We ran HSE06@PBE on a 2D sheet of SbInSe2Te (ε_biax = +1% in plane) and found that its calculated smallest direct gap is 0.715 eV. When a 2D sheet of ScGeBiSe4 is calculated with HSE06 hybrid DFT, the calculated smallest direct gap is 1.646 eV. When InAlPAs (P3m1, trigonal) is calculated with DFT (PBEsol), the calculated smallest direct gap is 0.802 eV. We ran GLLB-SC on Mg3Zn3Al4N8 (C2, monoclinic) (under uniaxial strain of +1.5% in the [010] direction) and found that its calculated smallest direct gap is 3.493 eV. When InGaP2 (P-4m2) (on the lattice of InGaAs2) is calculated with HSE06+D3(BJ), the calculated smallest direct gap is 0.772 eV. In the lab, unstrained Ga0.5In0.5P (alloy, F-43m) shows a band gap of 1.9 eV (298 K, direct, random alloy (disordered Ga/In)). When PbSi4C7 (P-6) is calculated with HSE06@PBE, the calculated smallest direct gap is 0.743 eV. When rhombohedral Al4C3 (R-3m, rhombohedral) (+1.6% (0001) biaxial strain) is calculated with DFT (PBE), the calculated smallest direct gap is 1.966 eV. We ran HSE06@PBE on SnZnO2 (P4mm, tetragonal) (pressure: 3 GPa) and found that its calculated smallest direct gap is 1.567 eV.